Within LDA, a (010)-oriented ZrCoGa2 surface (space group Cmcm) (9.4 Å film) is found to have a density of states within about 0.2 eV of the Fermi energy of 0.773 states/eV per atom.
Within HLE17, Ag2PdSn (space group P-6m2) is found to have a density of states within about 0.2 eV of the Fermi energy of 0.376 states/eV per atom and a Fermi-surface average of vF of 9.021 10⁵ m/s.
Within LDA, a (110)-oriented Ca4AuSnN2 surface (space group Amm2) (4.3 Å film) is found to have a density of states within about 0.2 eV of the Fermi energy of 0.436 states/eV per atom.
Within LDA, a (100)-oriented TiCuGeSi surface (space group P4/nmm) (9.0 Å film) is found to have a density of states within about 0.2 eV of the Fermi energy of 0.689 states/eV per atom.
Within PBEsol, the (100) surface of V7Sn (space group I4/mmm) (10.6 Å film) is found to have a density of states within about 0.2 eV of the Fermi energy of 1.395 states/eV per atom.
a (10-10)-oriented WCo surface (space group R-3m) (6.2 Å film) was studied in r²SCAN+rVV10, where its density of states within about 0.2 eV of the Fermi energy equals 0.916 states/eV per atom, its electron spin polarization in an energy window around EF equals -17.31 % and its largest atomic spin magnetic moment equals 1.939 μB.
a (110)-oriented CoNiCu3Al5 surface (space group P4mm) (4.1 Å film) was studied in r²SCAN+rVV10, where its density of states within about 0.2 eV of the Fermi energy equals 0.396 states/eV per atom and its largest atomic spin magnetic moment equals 1.343 μB.
Sn2AsTe (space group R3m) was studied in SCAN+rVV10, where its density of states within about 0.2 eV of the Fermi energy equals 0.496 states/eV per atom and its Fermi-surface average of vF equals 6.025 10⁵ m/s.
a (11-20)-oriented V4SnC2Se surface (space group P-6m2) (7.7 Å film) was studied in HSE06, where its density of states within about 0.2 eV of the Fermi energy equals 0.323 states/eV per atom.
SrY2S3 (space group P-3m1) was studied in HSE06, where its density of states within about 0.2 eV of the Fermi energy equals 0.268 states/eV per atom.
Within PBEsol, a (10-10)-oriented Ti2CoGa3 surface (space group P63/mmc) (13.0 Å film) is found to have a density of states within about 0.2 eV of the Fermi energy of 0.932 states/eV per atom, an electron spin polarization in an energy window around EF of -4.11 % and a largest atomic spin magnetic moment of 0.561 μB.
ScFeC2 (space group P4/nmm) was studied in r²SCAN+rVV10, where its density of states within about 0.2 eV of the Fermi energy equals 0.405 states/eV per atom, its electron spin polarization in an energy window around EF equals -24.13 % and its largest atomic spin magnetic moment equals 2.069 μB.
a (101)-oriented Ti4CoPd surface (space group P4/mmm) (11.4 Å film) was studied in WC, where its density of states within about 0.2 eV of the Fermi energy equals 1.013 states/eV per atom and its largest atomic spin magnetic moment equals 0.100 μB.
a (11-20)-oriented TaMoN surface (space group R3m) (7.4 Å film) was studied in r2SCAN, where its density of states within about 0.2 eV of the Fermi energy equals 0.558 states/eV per atom.
Within OFR2, a (001) film of MgLa3Al (about 11 Å thick ({110} on the underlying tetragonal axes)) is found to have a density of states within about 0.2 eV of the Fermi energy of 1.012 states/eV per atom.
a (0001)-oriented TiMo4 surface (space group R-3m) (9.1 Å film) was studied in HSE06, where its density of states within about 0.2 eV of the Fermi energy equals 0.600 states/eV per atom.